Q: What does r2SCAN+rVV10 with HSE06 band edges give for TaN(11-20) [P-62m]/MgF2(100) (remark: this method failed a lab check: a barrier's change between two metals on one substrate)?
A: The electron barrier height is 3.37 eV and the hole barrier height is 6.26 eV.

Task: estimate the r2SCAN+rVV10 with HSE06 band edges result for the W(100)–monolayer GeS interface (remark: the sheet didn't stay whole; this method failed a lab check: a barrier's change between two contacts, against spectra).
Answer: electron barrier height 1.029 eV and hole barrier height 1.37 eV

Q: What does r2SCAN+rVV10 give for Pm-3m HoRh(111) on R-3m GeSb2Te4(0001) (remark: this method failed a lab check: work of separation)?
A: The work of separation per unit area is 1.91 J/m^2.

Q: What does r2SCAN+rVV10 with HSE06 band edges give for hexagonal CdS(10-10) on CdCN2(01-12)?
A: The valence band offset ΔE_v (positive if lower in CdCN2) is -0.27 eV and the conduction band offset ΔE_c (positive if lower in CdCN2) is -1.67 eV.

Task: estimate the HSE06+SOC result for the junction between MgSe and CdS1−xSex (x = 0.375), coherently strained to (110)-oriented MgSe.
Answer: conduction band offset ΔE_c (positive if lower in MgSe) -1.206 eV, valence band offset ΔE_v (positive if lower in CdS0.625Se0.375) -0.559 eV, calculated band gap E_g of MgSe 3.523 eV and calculated band gap E_g of CdS0.625Se0.375 1.758 eV

Task: estimate the r2SCAN+rVV10 result for C2/c Pd5B2(100) on P21/c LaTaO4(001).
Answer: shortest interatomic distance across the interface 2.09 Å and interface dipole potential 0.95 eV

Q: What does a dielectric-dependent hybrid+SOC give for the junction between β-(AlxGa1−x)2O3 (x = 0.375) and β-Al0.5In0.25Ga1.25O3, coherently strained to (−201)-oriented β-Al0.5In0.25Ga1.25O3 (remark: this method failed a lab check: barrier for holes)?
A: The valence band offset ΔE_v (positive if lower in β-Al0.5In0.25Ga1.25O3) is -0.248 eV.

Task: estimate the r2SCAN+rVV10 with HSE06 band edges result for AlPO4(10-10) on YTaO4(001).
Answer: valence band offset ΔE_v (positive if lower in YTaO4) -1.62 eV and conduction band offset ΔE_c (positive if lower in YTaO4) 0.59 eV

Q: What does r2SCAN+rVV10 give for N-terminated MoN(11−20) covered by Pb(001)?
A: The interface separation energy is 0.63 J/m^2, the work of adhesion (capped at twice the metal surface energy) is 0.63 J/m^2, the θ_c is 70 deg and the interface distance d_int is 1.94 Å.

Q: What does a dielectric-dependent hybrid+SOC give for the junction between KNbO3 and PbTiO3, coherently strained to (001)-oriented KNbO3?
A: The valence band offset ΔE_v (positive if lower in PbTiO3) is -1.000 eV, the calculated band gap E_g of KNbO3 is 2.889 eV and the calculated band gap E_g of PbTiO3 is 2.359 eV.

Q: What does r2SCAN+rVV10 with HSE06 band edges give for HoTl(110)/SiO2(110) [I-42d] (remark: this method failed a lab check: a barrier's change between two metals on one substrate; 4f levels left out)?
A: The electron barrier height is 2.31 eV and the hole barrier height is 5.52 eV.

Task: estimate the r2SCAN with HSE06 band edges result for an ErGa3/Ge(001) Schottky contact (remark: this method failed its lab check; 4f levels left out).
Answer: electron barrier height 0.26 eV and hole barrier height 0.40 eV

Task: estimate the r2SCAN+rVV10 result for the CuZn(110)–monolayer GaSe interface.
Answer: work of separation without relaxation 0.339 J/m^2, vertical distance between the monolayer and the surface 3.169 Å, work function Φ of the contact 4.833 eV and ΔE_vac on adding the sheet -0.533 eV

Task: estimate the r2SCAN+rVV10 result for a film of BiNbO4(010) on Ba5Nb4O15(0001).
Answer: work of separation per unit area 1.16 J/m^2, shortest interatomic distance across the interface 2.12 Å and interface dipole potential 0.06 eV

Task: estimate the r2SCAN+rVV10 result for a film of V3B4(112) on Ag2GeS3(100) (remark: this method failed a lab check: work of separation).
Answer: work of separation per unit area 1.42 J/m^2

Task: estimate the r2SCAN with HSE06 band edges result for the largely disordered CrZr/a-HfO2 interface, interfacial oxygen 4.5 nm⁻² (remark: a learned potential made the glass; doubtful).
Answer: hole barrier height 4.382 eV

Task: estimate the r2SCAN+rVV10 with HSE06 band edges result for BiInO3(100) on GaAs(110).
Answer: valence band offset ΔE_v (positive if lower in GaAs) -1.95 eV

Task: estimate the r2SCAN+rVV10 result for Y(0001) on Ta-ended Ta2B(001) (CuAl2 structure).
Answer: interface separation energy 3.04 J/m^2, work of adhesion (capped at twice the metal surface energy) 2.42 J/m^2, θ_c 0 deg and interface distance d_int 2.77 Å

Q: What does r2SCAN+rVV10 give for the Pt(110)–monolayer ZrNCl interface?
A: The work of separation without relaxation is 0.555 J/m^2, the vertical distance between the monolayer and the surface is 2.574 Å, the work function Φ of the contact is 5.286 eV and the ΔE_vac on adding the sheet is -0.533 eV.

Q: What does r2SCAN+rVV10 with HSE06 band edges give for LiZn(111)/hexagonal Si3N4(10-10) (remark: this method failed a lab check: a barrier's change between two metals on one substrate)?
A: The electron barrier height is 3.99 eV and the hole barrier height is 1.80 eV.

Q: What does r²SCAN give for a solid solution of osmium in iridium at a temperature of 400 K?
A: The Gibbs free energy of grain boundary segregation is -0.075 eV, the segregation energy at the most favorable site is -0.106 eV and the volume change per solute atom is -0.210 Å^3.

Task: estimate the r2SCAN+rVV10 result for Sc2O3(110) covered by Pd(001) (remark: this method failed a lab check: a work of adhesion's change between two substrates).
Answer: interface separation energy 1.36 J/m^2, work of adhesion (capped at twice the metal surface energy) 1.36 J/m^2 and θ_c 111 deg

Task: estimate the r2SCAN+rVV10 with HSE06 band edges result for Fm-3m BaF2(110) on Fm-3m HfO2(110).
Answer: valence band offset ΔE_v (positive if lower in HfO2) -3.84 eV and conduction band offset ΔE_c (positive if lower in HfO2) -0.43 eV

Q: What does a dielectric-dependent hybrid+SOC give for LaAl0.75Y0.25O3/PbTiO3 on SrTiO3(001)?
A: The valence band offset ΔE_v (positive if lower in PbTiO3) is -1.117 eV, the calculated band gap E_g of LaAl0.75Y0.25O3 is 6.404 eV and the calculated band gap E_g of PbTiO3 is 2.410 eV.

Q: What does r2SCAN+rVV10 with HSE06 band edges give for PtTe2(0001)/AlInAs2(100) [zincblende (110)] (remark: this method failed a lab check: a barrier's change between two metals on one substrate)?
A: The electron barrier height is 0.60 eV and the hole barrier height is 0.80 eV.

Task: estimate the r²SCAN result for N occupying the Si site at the junction of C49 TiSi2(010) with Si(001) (impurity sheet density 1.69×10¹⁴ cm⁻²) (remark: another sort of site lies lower; the contact is strongly strained; an idealized interface; this method failed its lab check).
Answer: dopant energy at an Si lattice site in layer 1 of C49-TiSi2, with the main interface site as zero 0.00 eV, energy difference between X_Si in bulk C49-TiSi2 and the impurity at the main interface site (bulk minus interface) 2.50 eV and interstitial impurity energy in bulk C49-TiSi2 relative to the main interface site 2.30 eV

Q: What does r2SCAN+rVV10 give for a film of BaAg5(11-21) on Pb3O4(100)?
A: The shortest interatomic distance across the interface is 2.23 Å and the interface dipole potential is -1.34 eV.

Task: estimate the r2SCAN with HSE06 band edges result for a NbN/AlAs(110) Schottky contact (remark: this method failed a lab check: a barrier's change between two contacts on one III–V crystal; this method failed a lab check: a barrier's change between two nitrides or other such compounds on Si or Ge).
Answer: electron barrier height 0.70 eV and hole barrier height 1.29 eV

Task: estimate the r2SCAN+rVV10 with HSE06 band edges result for ε-GaSe(0001) on SrTiO3(100).
Answer: valence band offset ΔE_v (positive if lower in SrTiO3) 1.55 eV and conduction band offset ΔE_c (positive if lower in SrTiO3) 0.00 eV

Q: What does r2SCAN+rVV10 give for a film of HoTl(100) on Sr3SiO5(101) (remark: this method failed a lab check: work of separation)?
A: The work of separation per unit area is 1.86 J/m^2.

Q: What does a dielectric-dependent hybrid+SOC give for the junction between KTaO3 and BaTiO3, coherently strained to (001)-oriented KTaO3?
A: The valence band offset ΔE_v (positive if lower in BaTiO3) is -0.364 eV, the calculated band gap E_g of KTaO3 is 3.775 eV and the calculated band gap E_g of BaTiO3 is 3.197 eV.

Q: What does r2SCAN with HSE06 band edges give for a Zr2Si/Si(111) Schottky contact, with interfacial Pt (remark: this method failed its lab check)?
A: The electron barrier height is 0.54 eV and the hole barrier height is 0.58 eV.